Simulation summary

Task: estimate the r2SCAN+rVV10 result for an isolated W adatom on Cu(100) whose top layer contains Ta at a fraction of 1/4 (remark: this method missed its lab check on metal adatoms; a lower site may have been missed; the adatom is metastable, as it's lower once it enters or rearranges the surface; the adatom is partly embedded, or the surface buckles under it; the added element's arrangement is assumed).
Answer: energy change on adsorbing an isolated atom on the surface (negative if bound) -5.975 eV

Q: What does RPBE give for a single W adatom on a pseudomorphic Ag bilayer on W(110) (remark: the same calculation in r2SCAN+rVV10 missed its lab check on metal adatoms; a lower site may have been missed; the adatom is metastable, as it's lower once it enters or rearranges the surface; the added element's arrangement is assumed)?
A: The energy change on adsorbing an isolated atom on the surface (negative if bound) is -2.138 eV.

Task: estimate the RPBE result for a single Co atom adsorbed on Pt(100) (remark: the same calculation in r2SCAN+rVV10 missed its lab check on metal adatoms).
Answer: energy change on adsorbing an isolated atom on the surface (negative if bound) -4.197 eV

Q: What does PBEsol give for a single Co atom adsorbed on Ta(100) (remark: the same calculation in r2SCAN+rVV10 missed its lab check on metal adatoms)?
A: The energy change on adsorbing an isolated atom on the surface (negative if bound) is -6.159 eV.

Task: estimate the RPBE result for a single Si atom adsorbed on Rh(111) (remark: not checked against measurements).
Answer: energy change on adsorbing an isolated atom on the surface (negative if bound) -5.331 eV

Task: estimate the RPBE result for an Ag monomer on bare TaC(100) (remark: the same calculation in r2SCAN+rVV10 missed its lab check on metal adatoms).
Answer: energy change on adsorbing an isolated atom on the surface (negative if bound) -1.157 eV

Q: What does rev-vdW-DF2 give for one Fe adatom on 4H-polytype SiC(0001) with every top Si capped by one H (remark: the same calculation in r2SCAN+rVV10 missed its lab check on metal adatoms)?
A: The energy change on adsorbing an isolated atom on the surface (negative if bound) is -2.072 eV.

Q: What does r2SCAN+rVV10 give for a single P adatom on Ir(100) (remark: not checked against measurements)?
A: The energy change on adsorbing an isolated atom on the surface (negative if bound) is -6.724 eV.

Q: What does r2SCAN+rVV10 give for a single P atom adsorbed on Al(111) (remark: not checked against measurements)?
A: The energy change on adsorbing an isolated atom on the surface (negative if bound) is -4.428 eV.

Q: What does PBEsol give for a single Zr atom adsorbed on Ag(111) (remark: the same calculation in r2SCAN+rVV10 missed its lab check on metal adatoms)?
A: The energy change on adsorbing an isolated atom on the surface (negative if bound) is -3.670 eV.

Q: What does r2SCAN+rVV10 give for a single Co adatom on Mo(110) with Ga in a quarter of its top layer (remark: this method missed its lab check on metal adatoms; the added element's arrangement is assumed)?
A: The energy change on adsorbing an isolated atom on the surface (negative if bound) is -3.968 eV.

Q: What does RPBE give for a single Nb atom adsorbed on Pd(100) (remark: the same calculation in r2SCAN+rVV10 missed its lab check on metal adatoms; the adatom is metastable, as it's lower once it enters or rearranges the surface; the program warned about an electronic state; the slab's magnetism may be an artefact)?
A: The energy change on adsorbing an isolated atom on the surface (negative if bound) is -6.679 eV.